orthorhombic scandium(III) sulfide (Sc$_{2}$S$_{3}$) (space group Cmc2$_{1}$) by HSEsol -> formation energy per atom -2.17 eV atom⁻¹; vs experimental value: Sc2S3 (Fddd): formation enthalpy -1171.5 kJ/mol (298 K)
(105)-oriented tetragonal Bi$_{2}$Sr$_{7}$F$_{10}$ surface (space group I4/mmm) by r2SCAN -> WF 2.50 eV
stannite-type ZnCu$_{2}$SiTe$_{4}$, temperature: 900, bands: hse06, carriers: electrons, doping: 19 by AMSET without the carriers' screening of phonons (r2SCAN's bands fitted to HSE06's, with spin-orbit coupling) -> inverse electron lifetime due to polar phonons in the impurity-free crystal at 900 K 41.2 per ps, S (AMSET, n$_{e}$ = 10¹⁹ cm⁻³, T = 900 K) -330 μV/K
cubic PdHfGe (space group F-43m) by r2SCAN -> calculated electronic band gap 0.66 eV
Hf2CBi (space group R-3m) by r2SCAN, intrinsic part, bands filled at 300 K -> σ$_{SH}$ (r2SCAN, spin ∥ spin current) 97 ħ/e S/cm, r2SCAN SHC -417 ħ/e S/cm
BeGeN2 (space group Pna21), (210) surface by r2SCAN+rVV10 -> surface energy γ 2.54 J/m^2
ScCr(BO3)2 (space group R-3) by r2SCAN -> mean atomic volume 9.3 Å³/atom
Na2CuAgH4 (space group Pmn21) by HSE06+D3 -> net spin moment 0.00 μB/atom